Calculated properties

- TaSi2 on AlGaSb2(001): r2SCAN with HSE06 band edges (remark: this method failed a lab check: a barrier's change between two contacts on one III–V crystal; this method failed a lab check: a barrier's change between two nitrides or other such compounds on Si or Ge) n-SBH 0.51 eV, p-SBH 0.34 eV
- Be on GaP(001): r2SCAN with HSE06 band edges (remark: this method failed a lab check: a barrier's change between two contacts on one III–V crystal; this method failed a lab check: a barrier's change between two nitrides or other such compounds on Si or Ge) n-SBH 0.98 eV, p-SBH 1.25 eV
- Zr2Si on InGaP2(001): r2SCAN with HSE06 band edges (remark: this method failed its lab check) n-SBH 0.86 eV, p-SBH 0.87 eV
- YIr–CdS (000-1) interface: r2SCAN with HSE06 band edges (remark: this method failed its lab check) n-SBH 0.48 eV, p-SBH 1.68 eV
- hcp Tl (10-10)/tetragonal SnF4 (001) Schottky contact: r2SCAN+rVV10 with HSE06 band edges (remark: this method failed a lab check: a barrier's change between two metals on one substrate) n-SBH -0.01 eV, p-SBH 5.55 eV
- NiAs–c-BN (110) interface: r2SCAN with HSE06 band edges (remark: this method failed its lab check) n-SBH 2.76 eV, p-SBH 3.02 eV
- cubic SrMg (110)/trigonal GeO2 (10-11) Schottky contact: r2SCAN+rVV10 with HSE06 band edges (remark: this method failed a lab check: a barrier's change between two metals on one substrate) n-SBH 0.18 eV, p-SBH 5.25 eV
- ScCu2Ga–InAlP2 (001) interface: r2SCAN with HSE06 band edges (remark: this method failed its lab check) n-SBH 0.96 eV, p-SBH 1.27 eV
- ScCu on β-Ga2O3(001): r2SCAN with HSE06 band edges (remark: this method failed its lab check) n-SBH -0.18 eV, p-SBH 4.37 eV
- cubic Mo3Si (100)/tetragonal MnF2 (100) Schottky contact: r2SCAN+rVV10 with HSE06 band edges (remark: this method failed a lab check: a barrier's change between two metals on one substrate) n-SBH 2.75 eV, p-SBH 2.06 eV
- CoAl (110)/β-NaFeO2-type MgSiN2 (010) stack: r2SCAN+rVV10 with HSE06 band edges n-SBH 2.67 eV
- rhombohedral Ti5Al2C3 (0001)/orthorhombic MoO3 (100) Schottky contact: r2SCAN+rVV10 with HSE06 band edges (remark: this method failed a lab check: a barrier's change between two metals on one substrate) n-SBH 0.18 eV, p-SBH 3.02 eV
- bcc K (110)/hexagonal InGaO3 (0001) Schottky contact: r2SCAN+rVV10 with HSE06 band edges (remark: this method failed a lab check: a barrier's change between two metals on one substrate) n-SBH -0.28 eV, p-SBH 3.58 eV
- InP3–Si (001) interface: r2SCAN with HSE06 band edges (remark: this method failed its lab check) n-SBH 0.24 eV, p-SBH 0.88 eV
- antifluorite Ir2P (100)/hexagonal MgTe (11-20) Schottky contact: r2SCAN+rVV10 with HSE06 band edges (remark: this method failed a lab check: a barrier's change between two metals on one substrate) n-SBH 1.22 eV, p-SBH 1.90 eV
- Cmcm ZrGe2(010) on I41/amd NbBO4(110): r2SCAN+rVV10 with HSE06 band edges (remark: this method failed a lab check: a barrier's change between two metals on one substrate) n-SBH 0.44 eV, p-SBH 3.86 eV